optB88-vdW run on W₄Ta₂CN₅ in P3m1, v_W× center (site 1 of 4), 48-atom supercell finished: DOS near EF (about ±0.4 eV) = 0.322 states/eV per atom
r2SCAN run on Zn₂MnBa₂As₂O₂ in I4/mmm finished: DOS near EF (about ±0.4 eV) = 0.053 states/eV per atom, spin polarisation near the Fermi level = 31.47 %, largest on-site spin moment = 4.176 Bohr magnetons